Simulation summary

| Crystal | Symmetry | System | Functional | Remark | Result |
|---|---|---|---|---|---|
| Cs5Cl3Br2 | Cmmm | neutral Br on the Cl site (Br_Cl) (site 2 of 2), 30-atom supercell | PBE | - | computed largest gap near EF 4.870 eV; computed occupied-unoccupied gap 4.870 eV |
| GeSiN2O | Cm | Ga atom occupying a Si lattice site (Ga_Si), Ga doping level: 25% | PBE0 | doubtful | computed largest gap near EF 3.440 eV; net spin magnetic moment per cell 1 μB; maximum local spin moment 0.343 μB |